First-principles data

According to r²SCAN, Al2Pd6Ba3 (#229) has an electrons per atom (filled shells, Ba 5p) of 5.9, a band centre from the Fermi level (filled shells, Ba 5p) of -13.53 eV, an electrons per atom (filled shells, Pd 4d) of 9.5, a band centre from the Fermi level (filled shells, Pd 4d) of -2.86 eV, an electrons per atom (filled shells, Al 3p) of 2.1 and a band centre from the Fermi level (filled shells, Al 3p) of -2.87 eV.
According to r²SCAN, Ba4Pt3Cu (Pmm2) has an electrons per atom (filled shells, Ba 5p) of 6.0, a band centre from the Fermi level (filled shells, Ba 5p) of -13.95 eV, an electrons per atom (filled shells, Pt 5d) of 9.5, a band centre from the Fermi level (filled shells, Pt 5d) of -2.70 eV, an electrons per atom (filled shells, Cu 3d) of 9.9 and a band centre from the Fermi level (filled shells, Cu 3d) of -2.81 eV.
At the r2SCAN+rVV10 level, Mg2LaSb2 (#139) shows an electrons per atom (filled shells, Sb 5p) of 4.3 and a band centre from the Fermi level (filled shells, Sb 5p) of -3.19 eV.
At the r²SCAN level, Bi3Ti2Zr3 (#193) shows an electrons per atom (filled shells, Bi 6p) of 3.6 and a band centre from the Fermi level (filled shells, Bi 6p) of -3.95 eV.
At the r2SCAN+U level, NbFeBa2O6 (#194) shows an electrons per atom (filled shells, Ba 5p) of 5.9, a band centre from the valence band top (filled shells, Ba 5p) of -11.02 eV, an electrons per atom (filled shells, Fe 3d) of 5.7, a band centre from the valence band top (filled shells, Fe 3d) of -5.61 eV, an electrons per atom (filled shells, Nb 4d) of 2.6 and a band centre from the valence band top (filled shells, Nb 4d) of -4.25 eV.
At the r2SCAN+rVV10 level, C12H8Br2CoN4 (#2) shows an electrons per atom (filled shells, Co 3d) of 7.3, a band centre from the valence band top (filled shells, Co 3d) of -2.07 eV, an electrons per atom (filled shells, C 2p) of 2.5, a band centre from the valence band top (filled shells, C 2p) of -5.70 eV, an electrons per atom (filled shells, N 2p) of 3.4 and a band centre from the valence band top (filled shells, N 2p) of -4.43 eV.
At the r²SCAN level, CsMnS3C3N3 (#14) shows an electrons per atom (filled shells, N 2p) of 3.8, a band centre from the valence band top (filled shells, N 2p) of -4.47 eV, an electrons per atom (filled shells, S 3p) of 4.3 and a band centre from the valence band top (filled shells, S 3p) of -3.06 eV.
According to r2SCAN+rVV10, In2Ca3Sb4 (#58) has an electrons per atom (filled shells, In 5s) of 1.1, a band centre from the valence band top (filled shells, In 5s) of -6.47 eV, an electrons per atom (filled shells, In 5p) of 1.9, an electrons per atom (filled shells, Sb 5s) of 1.7, a band centre from the valence band top (filled shells, Sb 5s) of -9.30 eV and an electrons per atom (filled shells, Sb 5p) of 4.2.
According to r²SCAN, Ga3Ca4 (#166) has an electrons per atom (filled shells, Ga 4s) of 1.6, a band centre from the Fermi level (filled shells, Ga 4s) of -5.76 eV, an electrons per atom (filled shells, Ga 4p) of 3.0 and a band centre from the Fermi level (filled shells, Ga 4p) of -1.20 eV.
According to r²SCAN, ZrFe4Ge2 (Pnnm) has an electrons per atom (filled shells, Zr 4d) of 3.2, a band centre from the Fermi level (filled shells, Zr 4d) of -2.41 eV, an electrons per atom (filled shells, Fe 3d) of 6.8, a band centre from the Fermi level (filled shells, Fe 3d) of -2.61 eV, an electrons per atom (filled shells, Ge 4s) of 1.4 and a band centre from the Fermi level (filled shells, Ge 4s) of -9.77 eV.
According to r²SCAN, Pt2Ni3Ti4 (#12) has an electrons per atom (filled shells, Ti 3d) of 2.9, a band centre from the Fermi level (filled shells, Ti 3d) of -2.21 eV, an electrons per atom (filled shells, Ni 3d) of 8.8, a band centre from the Fermi level (filled shells, Ni 3d) of -2.08 eV, an electrons per atom (filled shells, Pt 5d) of 8.9 and a band centre from the Fermi level (filled shells, Pt 5d) of -4.43 eV.
According to r2SCAN+U+rVV10, C4H12CoO9 (#9) has an electrons per atom (filled shells, Co 3d) of 7.2, a band centre from the valence band top (filled shells, Co 3d) of -2.08 eV, an electrons per atom (filled shells, H 1s) of 0.4, a band centre from the valence band top (filled shells, H 1s) of -7.14 eV, an electrons per atom (filled shells, C 2p) of 2.4 and a band centre from the valence band top (filled shells, C 2p) of -5.28 eV.
At the r²SCAN level, Zn2AgLa8 (#12) shows an electrons per atom (filled shells, La 5d) of 2.4, a band centre from the Fermi level (filled shells, La 5d) of -1.06 eV, an electrons per atom (filled shells, La 4f) of 0.1, a band centre from the Fermi level (filled shells, La 4f) of -0.72 eV, an electrons per atom (filled shells, Ag 4d) of 9.7 and a band centre from the Fermi level (filled shells, Ag 4d) of -5.21 eV.
According to r²SCAN, La2B3C2 (Cmmm) has an electrons per atom (filled shells, C 2p) of 3.4 and a band centre from the Fermi level (filled shells, C 2p) of -4.44 eV.
At the r2SCAN+U level, V2CsO5 (#14) shows an electrons per atom (filled shells, Cs 5p) of 6.0, a band centre from the valence band top (filled shells, Cs 5p) of -7.52 eV, an electrons per atom (filled shells, V 3d) of 3.0, a band centre from the valence band top (filled shells, V 3d) of -4.10 eV, an electrons per atom (filled shells, O 2p) of 4.8 and a band centre from the valence band top (filled shells, O 2p) of -3.71 eV.
At the r2SCAN+rVV10 level, C3H6N8Na2O4 (#2) shows an electrons per atom (filled shells, H 1s) of 0.4 and a band centre from the valence band top (filled shells, H 1s) of -6.21 eV.
At the r²SCAN level, RhKCs2H6 (#225) shows an electrons per atom (filled shells, Cs 5p) of 6.0, a band centre from the valence band top (filled shells, Cs 5p) of -7.80 eV, an electrons per atom (filled shells, K 3p) of 6.0, a band centre from the valence band top (filled shells, K 3p) of -14.25 eV, an electrons per atom (filled shells, Rh 4d) of 8.3 and a band centre from the valence band top (filled shells, Rh 4d) of -0.86 eV.
According to r²SCAN, GaMg4Sr (#63) has an electrons per atom (filled shells, Ga 4s) of 1.7, a band centre from the Fermi level (filled shells, Ga 4s) of -6.25 eV, an electrons per atom (filled shells, Ga 4p) of 3.9 and a band centre from the Fermi level (filled shells, Ga 4p) of -1.94 eV.
At the r²SCAN level, CuNi3Co3 (#176) shows an electrons per atom (filled shells, Co 3d) of 7.7, a band centre from the Fermi level (filled shells, Co 3d) of -3.00 eV, an electrons per atom (filled shells, Ni 3d) of 8.8, a band centre from the Fermi level (filled shells, Ni 3d) of -2.42 eV, an electrons per atom (filled shells, Cu 3d) of 9.7 and a band centre from the Fermi level (filled shells, Cu 3d) of -3.56 eV.
According to r²SCAN, GaZrSc2C (#123) has an electrons per atom (filled shells, Ga 4p) of 2.8, a band centre from the Fermi level (filled shells, Ga 4p) of -1.90 eV, an electrons per atom (filled shells, C 2p) of 3.4 and a band centre from the Fermi level (filled shells, C 2p) of -3.04 eV.
At the r²SCAN level, BiLa7 (#225) shows an electrons per atom (filled shells, La 5d) of 2.3, a band centre from the Fermi level (filled shells, La 5d) of -0.98 eV, an electrons per atom (filled shells, La 4f) of 0.1, a band centre from the Fermi level (filled shells, La 4f) of -0.67 eV, an electrons per atom (filled shells, Bi 6s) of 1.6 and a band centre from the Fermi level (filled shells, Bi 6s) of -10.76 eV.
According to r²SCAN, In7AuCa2 (#115) has an electrons per atom (filled shells, Au 5d) of 9.7, a band centre from the Fermi level (filled shells, Au 5d) of -4.74 eV, an electrons per atom (filled shells, In 5s) of 1.1, a band centre from the Fermi level (filled shells, In 5s) of -6.05 eV, an electrons per atom (filled shells, In 5p) of 2.4 and a band centre from the Fermi level (filled shells, In 5p) of -3.15 eV.
At the r²SCAN level, In5Ge (#65) shows an electrons per atom (filled shells, In 5s) of 1.3, a band centre from the Fermi level (filled shells, In 5s) of -4.66 eV, an electrons per atom (filled shells, In 5p) of 1.7, a band centre from the Fermi level (filled shells, In 5p) of -3.69 eV, an electrons per atom (filled shells, Ge 4s) of 1.6 and a band centre from the Fermi level (filled shells, Ge 4s) of -7.65 eV.
According to r²SCAN, Fe3Mg4Yb4H22 (#215) has an electrons per atom (filled shells, H 1s) of 1.2 and a band centre from the Fermi level (filled shells, H 1s) of -5.84 eV.